Y3VO6 (R3) | MS1 | net magnetic moment: 0.20 μB/atom